At the r2SCAN+rVV10 level, a surface Ru atom (bonded to 9 Ru, and to O of the adsorbate; 0.1 Å above the adsorbate-free surface's top heavy atom; one of 3 alike) beside intact adsorbed Hf(OMe)4 on Ru(0001) (clean surface) (adsorbate coverage of 0.99 per nm²) shows a minimum Ru–Ru bond length of 2.63 Å, a max. Ru-Ru bond distance of 2.76 Å and a surface–adsorbate Ru–O bond length of 2.15 Å.